Calculated properties

At the r²SCAN level, pyroxene-type GaBiO3 (300 K) shows a median free path of the heat carriers of 14 nm, a median speed of heat-carrying phonons of 2.0 km/s and a τ_median of heat-conducting phonons of 7.4 ps.
According to r2SCAN+U, Ni2PdO4 (Cmmm) (at 300 K) has a median free path of the heat carriers of 50 nm, a median speed of heat-carrying phonons of 3.3 km/s and a τ_median of heat-conducting phonons of 14 ps.
According to r2SCAN+U, FeSnP2O8 (P21/m) (600 K) has a median free path of the heat carriers of 22 nm, a median speed of heat-carrying phonons of 2.9 km/s and a τ_median of heat-conducting phonons of 6.9 ps.
According to r²SCAN, TaMg2N3 (C2/c) (300 K) has a median free path of the heat carriers of 180 nm, a median speed of heat-carrying phonons of 3.6 km/s and a τ_median of heat-conducting phonons of 44 ps.
At the r2SCAN+U level, UCaLiF8 (I-4) (300 K) shows a median free path of the heat carriers of 22 nm, a median speed of heat-carrying phonons of 2.2 km/s and a τ_median of heat-conducting phonons of 8.0 ps.
At the r²SCAN level, Al2(HPO3)3 (P63/m) (at 300 K) shows a median free path of the heat carriers of 46 nm, a median speed of heat-carrying phonons of 3.5 km/s and a τ_median of heat-conducting phonons of 10 ps.
According to r²SCAN, HfAgYS4 (Imma) (600 K) has a median free path of the heat carriers of 20 nm, a median speed of heat-carrying phonons of 2.0 km/s and a τ_median of heat-conducting phonons of 8.4 ps.
According to r2SCAN+rVV10, vacancy-ordered double perovskite rubidium hexachlorotitanate (300 K) has a median free path of the heat carriers of 6.7 nm, a median speed of heat-carrying phonons of 1.8 km/s and a τ_median of heat-conducting phonons of 3.3 ps.
According to r²SCAN, lithium niobate-type zinc metagermanate (600 K) has a median free path of the heat carriers of 19 nm, a median speed of heat-carrying phonons of 3.8 km/s and a τ_median of heat-conducting phonons of 4.7 ps.
According to r²SCAN, L12 GaFe3 (600 K) has a median free path of the heat carriers of 5.7 nm, a median speed of heat-carrying phonons of 2.8 km/s and a τ_median of heat-conducting phonons of 1.9 ps.
According to r²SCAN, CaPF7 (P-1) (300 K) has a median free path of the heat carriers of 4.5 nm, a median speed of heat-carrying phonons of 2.6 km/s and a τ_median of heat-conducting phonons of 2.0 ps.
At the r²SCAN level, Cu3Au-type InPt3 (300 K) shows a median free path of the heat carriers of 12 nm, a median speed of heat-carrying phonons of 1.7 km/s and a τ_median of heat-conducting phonons of 6.8 ps.
According to r2SCAN+rVV10, CaAl4Te7 (Pmn21) (at 600 K) has a median free path of the heat carriers of 18 nm, a median speed of heat-carrying phonons of 1.5 km/s and a τ_median of heat-conducting phonons of 11 ps.
According to r²SCAN, Sr2GdBiO6 (P21/c) (at 300 K) has a median free path of the heat carriers of 37 nm, a median speed of heat-carrying phonons of 2.7 km/s and a τ_median of heat-conducting phonons of 12 ps.
At the r²SCAN level, ZnMgSi2P4 (I-4) (300 K) shows a median free path of the heat carriers of 330 nm, a median speed of heat-carrying phonons of 3.7 km/s and a τ_median of heat-conducting phonons of 70 ps.
According to r²SCAN, Cr4AlCuSe8 (F-43m) (300 K) has a median free path of the heat carriers of 140 nm, a median speed of heat-carrying phonons of 2.5 km/s and a τ_median of heat-conducting phonons of 38 ps.